Computed values

| Crystal | Symmetry | Theory | Result |
|---|---|---|---|
| AuNi2Y2 | #127 | DFT-r2SCAN | shortest Ni–Ni distance 2.36 Å; shortest Y–Ni distance 2.75 Å; shortest Ni–Au distance 2.86 Å |
| Cu15Y5Ba10O33 | #2 | DFT-r2SCAN | shortest Cu–O distance 1.80 Å; shortest Y–O distance 2.38 Å; shortest Ba–O distance 2.69 Å |
| Sn3HgCs2Br8 | #160 | r²SCAN+rVV10 | shortest Sn–Br distance 2.94 Å; shortest Cs–Br distance 3.42 Å; shortest Hg–Br distance 3.45 Å |
| PdZrGe | #11 | DFT-r2SCAN | shortest Pd–Ge distance 2.52 Å; shortest Zr–Ge distance 2.78 Å |
| Ag2Br3 | #12 | r²SCAN+rVV10 | shortest Ag–Br distance 2.66 Å |
| MnTe2 | #166 | r²SCAN+rVV10 | shortest Mn–Te distance 2.71 Å |
| InBeCsI4 | #11 | r²SCAN+rVV10 | shortest Be–I distance 2.41 Å; shortest In–I distance 3.40 Å; shortest Cs–I distance 3.75 Å |
| La2PdPtSn4 | Pm | DFT-r2SCAN | shortest Pd–Sn distance 2.62 Å; shortest Pt–Sn distance 2.62 Å; shortest La–Sn distance 3.34 Å |
| PbTl3Cs3Br8 | #166 | r²SCAN+rVV10 | shortest Pb–Br distance 3.05 Å; shortest Tl–Br distance 3.32 Å; shortest Cs–Br distance 3.55 Å |
| RuTa3 | #223 | DFT-r2SCAN | shortest Ta–Ta distance 2.57 Å; shortest Ta–Ru distance 2.87 Å |
| TiLi2N2 | #164 | DFT-r2SCAN | shortest Li–N distance 1.96 Å; shortest Ti–N distance 2.10 Å |
| PaBaCsO4 | #107 | DFT-r2SCAN | shortest Pa–O distance 2.08 Å; shortest Ba–O distance 2.78 Å; shortest Cs–O distance 2.79 Å |
| YO | #70 | DFT-r2SCAN | shortest Y–O distance 2.24 Å |
| Sc3YLa3Se8 | #166 | r²SCAN+rVV10 | shortest Sc–Se distance 2.74 Å; shortest Y–Se distance 2.88 Å; shortest La–Se distance 3.01 Å |
| InBiPo | Pnma | r²SCAN+rVV10 | shortest In–Bi distance 2.91 Å; shortest In–Po distance 2.93 Å |
| Cr2Rh9Cu | P4/mmm | DFT-r2SCAN | shortest Cr–Rh distance 2.63 Å; shortest Rh–Rh distance 2.66 Å; shortest Rh–Cu distance 2.67 Å |
| TiTlLi3Se4 | #215 | r²SCAN+rVV10 | shortest Ti–Se distance 2.37 Å; shortest Li–Se distance 2.64 Å; shortest Tl–Se distance 3.10 Å |
| SnPaNa2Te4 | #10 | r²SCAN+rVV10 | shortest Pa–Te distance 3.05 Å; shortest Sn–Te distance 3.15 Å; shortest Na–Te distance 3.21 Å |
| Ga2Zn2La | #139 | DFT-r2SCAN | shortest Ga–Ga distance 2.51 Å; shortest Zn–Ga distance 2.56 Å; shortest La–Ga distance 3.28 Å |
| CsCuCoBr5 | P-1 | r²SCAN+U+rVV10 | shortest Co–Br distance 2.38 Å; shortest Cu–Br distance 2.40 Å; shortest Cs–Br distance 3.61 Å |
| SbBO3 | #15 | r²SCAN+rVV10 | shortest B–O distance 1.36 Å; shortest Sb–O distance 1.97 Å |
| PtRu5Y6 | #71 | DFT-r2SCAN | shortest Y–Ru distance 2.92 Å; shortest Y–Pt distance 2.97 Å |
| RuPS | #4 | DFT-r2SCAN | shortest P–S distance 2.22 Å; shortest Ru–P distance 2.27 Å |
| FeSbO2Br | #4 | r²SCAN+U+rVV10 | shortest Sb–O distance 2.03 Å; shortest Fe–O distance 2.07 Å; shortest Fe–Br distance 2.63 Å |